Calculated properties

Calculations on a Zn atom occupying a Mg lattice site in MgMnSn in P4/nmm (substituted fraction x = 1/8) with GAM (remark: doubtful: it includes the strain energy of another functional's geometry) yield a substitution energy of 0.11 eV.
With rev-vdW-DF2, we obtain for La2SbBr2 in P-3m1 an average volume per atom of 34.5 Å^3/atom.
With LDA, we obtain for Sr2MgP2 in Cmc21 (remark: doubtful: it includes the strain energy of another functional's geometry) an E_form of -1.13 eV/atom.
With BLYP, we obtain for RhZn in Pm-3m an electronic density of states near the Fermi level (within about 0.2 eV) of 0.639 states/eV per atom and a ⟨vF⟩ of 5.523 10⁵ m/s.
With GGA-PBEsol, we obtain for AgTlGeF6 in F-43m a calculated widest band gap in the vicinity of the Fermi level of 2.861 eV and a calculated HOMO-LUMO energy gap ΔEHL of 2.861 eV.
With r2SCAN+SOC, we obtain for ScPtAl in Pnma (remark: doubtful: it includes the strain energy of another functional's geometry) an E_form of -1.24 eV/atom.
With PBE0, we obtain for HgRhF6 in R-3 a calculated HOMO-LUMO energy gap ΔEHL of 2.849 eV and a maximum atom-resolved spin moment of 0.694 μB.
Calculations on the (11-20) surface of AuSn2Bi in R3m (thickness t = 8.5 Å) with r²SCAN yield a surface energy σ of 0.40 J m-2.